First-principles data

According to r²SCAN, tetragonal Pd2Bi (I4/mmm) has an absorptive part ε2 of the interband dielectric function averaged from 800 to 2500 nm of 19.
At the r²SCAN level, trigonal Hf3N2 (P-3m1) shows an absorptive part ε2 of the interband dielectric function averaged from 800 to 2500 nm of 29.
At the r²SCAN level, orthorhombic Sc4PdSnO (Cmcm) shows an absorptive part ε2 of the interband dielectric function averaged from 800 to 2500 nm of 28.
According to r²SCAN, orthorhombic Sc2Pt4GaGe (Amm2) has an absorptive part ε2 of the interband dielectric function averaged from 800 to 2500 nm of 19.
According to r²SCAN, Pt2InGe2 (C2/m) has an absorptive part ε2 of the interband dielectric function averaged from 800 to 2500 nm of 21.
At the r²SCAN level, tetragonal YRh2B2C (I4/mmm) shows an absorptive part ε2 of the interband dielectric function averaged from 800 to 2500 nm of 23.
At the r²SCAN level, hexagonal Y3Ir2AuIn3 (P-62m) shows an absorptive part ε2 of the interband dielectric function averaged from 800 to 2500 nm of 28.
According to r²SCAN, tetragonal MnCo5Al4 (P4/mmm) has an absorptive part ε2 of the interband dielectric function averaged from 800 to 2500 nm of 30.
According to r²SCAN, orthorhombic Y3Rh3Ga8 (Immm) has an absorptive part ε2 of the interband dielectric function averaged from 800 to 2500 nm of 34.
At the r²SCAN level, Ba3Au2Sn4 (C2/m) shows an absorptive part ε2 of the interband dielectric function averaged from 800 to 2500 nm of 21.
At the r2SCAN+rVV10 level, orthorhombic AuAsTe (Ima2) shows an absorptive part ε2 of the interband dielectric function averaged from 800 to 2500 nm of 23.
At the r²SCAN level, Nb12AlSn3 (Pmmm) shows an absorptive part ε2 of the interband dielectric function averaged from 800 to 2500 nm of 45.